Calculated properties

Ti3TaN [Pm-3m] by N12 (remark: without LO-TO splitting) -> highest Γ-point phonon frequency 597 1/cm
Sr3MgN [Pm-3m] by DFT (r2SCAN) -> density of states within about 0.2 eV of the Fermi energy 0.713 states/eV per atom, directionally averaged bare plasma frequency 3.065 eV, (ρλ)_avg over directions 23.66 10⁻¹⁶ Ω m²
ordered In0.8Al0.2P [I-4m2] by DFT (LDA) -> electron effective mass m* 0.08 m_e
CsYTeSe [R3m] by PET-MAD-S 1.6 (machine-learned potential) -> min. optical phonon freq. at Γ (imag. as negative) 55.57 1/cm
LuGaNb2O8 [Cm] by hybrid DFT (HSE06) -> computed VBM–CBM gap 4.86 eV
YSc3O8 [Cm] by DFT (PBEsol) (remark: doubtful) -> reciprocal of the direction-averaged inverse hole effective mass 1.914 m_e
Li2PbTe3 [Imm2] by DFT (PBEsol) -> ΔE_f -0.43 eV per atom
Tl2Te [C2/m], in the unit cell of In2Te by HLE17 -> density of states within about 0.2 eV of the Fermi energy 0.134 states/eV per atom
CrMn2Ni [Fm-3m] by DFT (PBEsol) (remark: doubtful) -> bulk modulus K 180 GPa
Cd7Sn [Fm-3m] by hybrid DFT (HSE06) -> density of states within about 0.2 eV of the Fermi energy 0.289 states/eV per atom, elastic tensor component C11 70.05 GPa, elastic tensor component C12 35.39 GPa, elastic tensor component C44 -9.77 GPa
ZrAl2Si [I4/mmm] by hybrid DFT (HSE06) -> computed VBM–CBM gap 0.00 eV
HfO2 [C2/m] by hybrid DFT (HSE06) -> computed VBM–CBM gap 6.22 eV [experimental value: HfO2 (phase not stated): band gap = 5.6 eV]